monoclinic CuAl2(0 1 0) surface in P2_1/m, 9.7-Å-thick slab by DFT-LDA (remark: doubtful: it includes the strain energy of another functional's geometry) -> surface energy 1.16 J/m2
Ge2C in I41/amd, (110) surface, 14.7 Å film by MACE-MPA-0 (machine-learned potential) -> surface energy 1.33 J/m2